| formula | symmetry | theory | result |
|---|---|---|---|
| SrRhSn<sub>3</sub> | I4mm | r2SCAN | absorption cross section per particle volume (C<sub>abs</sub>/V) for a small sphere immersed in water, 400 to 700 nm 18 μm²/μm³; absorption cross section per particle volume (C<sub>abs</sub>/V) for a small sphere immersed in water, 700 to 1350 nm 5.0 μm²/μm³ |
| NiGeAsO6 | P-31c | r2SCAN+U | average volume per atom 9.7 Å^3/atom |